First-principles data

According to r2SCAN+rVV10, the reaction Si-Si + CH3OH → Si-OCH3 + H-Si of one molecule with one Si-Si bond in silicon (amorphous, hydrogenated, 10 at.% H, cell formula H12Si108) (at one 2.45 Å bond picked for a low transition state, with the attacked Si bonded to 1 H and 3 Si, and the leaving Si to 4 Si at angles of 109°, 119° and 122° to the bond) (remark: a learned potential made the glass; some cells of the glass have a lower form) has a ΔZPE of the pre-reaction complex (vs. free molecule + bare glass) of 0.03 eV and a ZPE of the transition state minus that of the free gas and the empty glass of -0.07 eV.